We ran PBE0 on the vacancy-S pair (Va$_{Al}$–S$_{N}$) in aluminium nitride (AlN) (remark: S_N–v_Al can rearrange into a lower defect; v_Al can rearrange into a lower defect) and found that its binding energy (positive if they attract) (S_N(+1) + v_Al(0) → S_N–v_Al(+1)) is 2.18 eV, its binding energy (positive if they attract) (S_N(+1) + v_Al(-1) → S_N–v_Al(0)) is 2.61 eV, its binding energy (positive if they attract) (S_N(+1) + v_Al(-2) → S_N–v_Al(-1)) is 2.98 eV and its binding energy (positive if they attract) (S_N(+1) + v_Al(-3) → S_N–v_Al(-2)) is 3.34 eV.

We ran r2SCAN with HSE06 band edges on O-site F in Rb$_2$Na$_3$ReO$_6$ (rubidium sodium rhenium oxide) (C2/m) (crystallographic site 4i, (x, y, z) = (0.3, 0, 0.67)) (remark: further charges may be stable) and found that its transition level above valence band (+1/0) is 2.18 eV and its transition level below conduction band (+1/0) is 1.36 eV.

We ran r2SCAN on C on O's site next to Y on Zr's site in monoclinic ZrO2 (P21/c) and found that its transition level above valence band (+3/+2) is 2.07 eV, its transition level above valence band (+2/0) is 2.42 eV, its transition level above valence band (0/-1) is 2.67 eV and its transition level above valence band (-1/-3) is 2.58 eV.

When the (100) surface of BiAl2S4 (P4/nnc) (ending in 2 S over BiAl2, from the bulk band edges) is calculated with r2SCAN, the ionization energy is 6.9 eV.